Computed values

r2SCAN+U gives huntite-type cerium scandium borate a calculated smallest direct gap of 2.06 eV.